DFT results

cubic Fe [Fm$\bar{3}$m, No. 225], (001) slab, 6.8 Å film / PBE (remark: doubtful) / magnetic moment 2.54 μB per atom
orthorhombic MoP$_2$ [Cmc2$_1$, No. 36], (010) slab, 22.3 Å film / vdW-DF2 (remark: doubtful: it includes the strain energy of another functional's geometry) / surface energy 0.99 J/m²